First-principles data

Ba2La4CuPtO10 (Cmmm) was studied in DFT (r2SCAN), where its vib. free energy (50 K) equals 47 meV/atom, its vib. free energy (100 K) equals 44 meV/atom, its vib. free energy (200 K) equals 29 meV/atom, its vib. free energy (298 K) equals 5 meV/atom, its vib. free energy (600 K) equals -109 meV/atom and its vib. free energy (1000 K) equals -318 meV/atom.
Within r2SCAN+U, MgNi2AsO6 (P1) is found to have a square root of the a-axis mean-square displacement of Mg at 298 K of 0.068 Å, a b-axis RMS displacement of Mg at 298 K of 0.070 Å, a u_rms,∥c(Mg, 298 K) of 0.070 Å, a square root of the a-axis mean-square displacement of Ni at 298 K of 0.058 Å, a b-axis RMS displacement of Ni at 298 K of 0.057 Å and a u_rms,∥c(Ni, 298 K) of 0.059 Å.
Within DFT (r2SCAN), AgCrSnSe4 (No. 74) (at 300 K) is found to have a phonon frequency below which 50% of the heat is carried of 30 1/cm and a phonon frequency below which 90% of the heat is carried of 88 1/cm.
ordered Hf0.25Ti0.75N (No. 221) was studied in PBEsol+SOC, where its unscreened plasma frequency equals 7.7 eV, its r.m.s. band velocity at the Fermi level equals 0.74 ×10⁶ m/s, its total DOS at the Fermi level (both spins) equals 0.41 per eV per atom, its λep equals 0.75, its transport electron-phonon coupling constant equals 1.02 and its phonon energy at 50% of the integrated transport EPC strength λtr equals 26 meV.
Zn2GaSbO6 (No. 146) was studied in DFT (r2SCAN) (remark: signs depend on the cell's orientation), where its second-harmonic generation coefficient d31 equals 1.19 pm/V, its second-harmonic generation coefficient d11 equals 0.64 pm/V, its second-harmonic generation coefficient d22 equals 0.53 pm/V and its second-harmonic generation coefficient d33 equals -0.19 pm/V.
MnIn2SnO6 (No. 146) (at 600 K) was studied in r2SCAN+U, where its phonon frequency below which 50% of the heat is carried equals 59 1/cm and its phonon frequency below which 90% of the heat is carried equals 153 1/cm.
ScS (No. 194) was studied in DFT (r2SCAN), where its phonon cutoff energy equals 46 meV.
Within DFT (PBEsol), Mn5Ga2Si (No. 139) is found to have an electron-phonon coupling strength in the minority spin channel of 0.44 and a transport EPC parameter in the minority spin channel of 0.47.